DFT results

gamma-brass Au₉In₄ ((001) biaxial strain, ε = +1.5%) was studied in WC, where its density of states N(E) averaged over approximately EF ± 0.4 eV equals 0.239 states/eV per atom.